Q: What does vdW-DF2 give for Al2B4N3P3 (C222) (+3% uniaxial deformation along [100], cell otherwise fixed)?
A: The calculated direct band gap is 1.079 eV.

Task: estimate the r²SCAN+rVV10 result for vacancy-ordered double perovskite Cs2ZrBr6 (Fm-3m) (remark: doubtful).
Answer: CBM effective mass 1.59 mₑ